[r²SCAN] Sr₃V₅O₁₂ (No. 230): E_form = -2.91 eV atom⁻¹
[r²SCAN] Mg₈FeIr₇F₄₈ (No. 148): E_form = -2.54 eV atom⁻¹
[r2SCAN+rVV10] Ca₃InSn₃ (No. 12): E_form = -0.66 eV atom⁻¹
[r2SCAN+rVV10] Ba₃Bi₂MgO₉ (No. 164): E_form = -2.26 eV atom⁻¹
[r²SCAN] ZrFe₄Si₂ (No. 58): E_form = -0.41 eV atom⁻¹
[r2SCAN+rVV10] AgTe (Pnma): E_form = -0.05 eV atom⁻¹
[r2SCAN+rVV10] Ag₃₂RhSn₇Se₃₂ (No. 8): E_form = -0.18 eV atom⁻¹
[r2SCAN+rVV10] Cu2AlBS4 (I-4): E_form = -0.71 eV atom⁻¹
[r²SCAN] Mg2Ti5C3 (R-3m): E_form = -0.65 eV atom⁻¹
[r2SCAN+rVV10] Sc18In12Te36Cl (P-1), no spin: E_form = -1.04 eV atom⁻¹
[r2SCAN+rVV10] bismuth oxytelluride (No. 139): E_form = -1.01 eV atom⁻¹
[r²SCAN] Ta₅Ga₃N (No. 193): E_form = -0.57 eV atom⁻¹
[r²SCAN] LaNi2Al3 (Cmcm): E_form = -0.65 eV atom⁻¹
[r²SCAN] Mg₃ZnS₄ (No. 156): E_form = -1.47 eV atom⁻¹
[r²SCAN] Ba₈Zn₇Pd(CO₃)₈F₁₆ (No. 174), spin-restricted: E_form = -2.51 eV atom⁻¹
[r2SCAN+rVV10] RbNaCdO2 (C2/c): E_form = -1.35 eV atom⁻¹
[HSE] tetragonal spinel CuRh₂O₄: E_form = -0.85 eV atom⁻¹
[r2SCAN+rVV10] Sc₅O₂ (No. 15): E_form = -1.83 eV atom⁻¹
[HSE] Ca5Al2Sb6 (Pbam): E_form = -0.90 eV atom⁻¹
[HSE06+D3] AgCd2AlSe4 (Pmn21): E_form = -0.70 eV atom⁻¹
[r2SCAN+rVV10] CuHgInTe₃ (No. 8): E_form = -0.27 eV atom⁻¹
[rev-vdW-DF2] Si₂₄Se₄₇S (No. 1): E_form = -0.38 eV atom⁻¹
[r²SCAN] Zr3ZnGa3 (C2/m): E_form = -0.64 eV atom⁻¹
[r²SCAN] LaCu (No. 62): E_form = -0.17 eV atom⁻¹